First-principles data

compound; symmetry; system; theory; remark; result
GaAlNAs; #156; -3% biaxial strain in the (0001) plane; PBEsol; -; "electronic DOS in a window of about ±0.2 eV centered on the Fermi energy 0.198 states/eV per atom; E_strained − E_unstrained 18.56 meV atom⁻¹; half-trace of the in-plane stress tensor (compression negative) -6.420 GPa"
Cu₂SnO₃; #9; -; PBE+D3(BJ); -; calculated Eg 0.22 eV
Al₂CS; #156; -; PBEsol; -; effective mass of electrons 0.37 m_0
HfWTi₂O₈; #35; -; SCAN; doubtful: it includes the strain energy of another functional's geometry; formation energy -3.13 eV atom⁻¹
TaZrPt₂Te₈; #10; -; AM05; doubtful: it relaxed to a cell whose proportions differ from the given one's by over 8%; atomic volume 27.7 Å³ per atom
Y₄Se₃; #166; -; PET-OMAD-S (machine-learned potential); -; atomic volume 24.8 Å³ per atom
Cs₂NiAsI; #46; -; LDA; -; electronic DOS in a window of about ±0.2 eV centered on the Fermi energy 0.643 states/eV per atom
LiSr2Ge3; Pnnm; -1% uniaxial strain along [010]; MACE-MPA-0 (machine-learned potential); -; atomic volume 25.3 Å³ per atom
antiferrodistortive strontium titanate; -; -; MACE-MPA-0 (machine-learned potential); -; relative total energy (P4/mbm phase taken as zero) -0.62 meV atom⁻¹
ordered Zr₀.₅Ti₀.₅C; #59; -; PBEsol; -; formation energy -0.74 eV atom⁻¹
ordered VTa₀.₅Nb₀.₅O₄; #71; spins ferromagnetic; PBE; -; "electronic DOS in a window of about ±0.4 eV centered on the Fermi energy 0.513 states/eV per atom; spin polarization around the Fermi energy 87.66 %; maximum atom-resolved spin moment 1.677 μB"
La₂RuAlO₆; #225; -; PBEsol; -; atomic volume 11.4 Å³ per atom
ordered PtGe₀.₂₅Si₀.₇₅; #36; -0.5% biaxial strain in the (001) plane; PBE; -; atomic volume 15.7 Å³ per atom
MoSiC2; R3m; -; PBEsol; -; softest optical mode frequency at q = 0 (negative if unstable) 135.2 cm⁻¹
Ca₆As₃Br₂Cl; #157; -; PET-OMAD-S (machine-learned potential); -; atomic volume 30.1 Å³ per atom
Co₃Pt; #221; -; EAM (force field); -; atomic volume 11.9 Å³ per atom
Co3Ru; P-6m2; -; LDA; doubtful: it includes the strain energy of another functional's geometry; formation energy 0.12 eV atom⁻¹
Mg₃FeSi₂O₈; #26; +2% biaxial strain in the (001) plane; PBEsol0; -; maximum atom-resolved spin moment 3.694 μB
Pb2ZrTiO6; P4/mmm; -; PBE; -; "ρ_calc 7.903 g/cm^3; ⟨dNN⟩ 2.163 Å; unit-cell edge length a 4.101 Å; cell parameter along the c axis 8.114 Å; mean distance between the lead site and the 12 closest atoms 2.890 Å"
Mo₃Cr₃Si₂; #155; +3% uniaxial strain along [0001]; PBE; -; atomic volume 13.4 Å³ per atom
PdCoPt3Ni3; P-4m2; -; PBEsol; -; "ρ_calc 15.02 g/cm^3; ⟨dNN⟩ 2.555 Å; unit-cell edge length a 3.719 Å; cell parameter along the c axis 7.408 Å; mean distance between the palladium site and the 12 closest atoms 2.691 Å"
rhombohedral Ba₂BiTaO₆; -; +2% biaxial strain in the (0001) plane; PBEsol; -; effective mass of electrons 0.50 m_0
Sc3Al2BN6; Cm; -; PBEsol; -; calculated Eg 2.20 eV
Sr₂ZrSnO₆; #127; -; LDA; -; calculated Eg 2.86 eV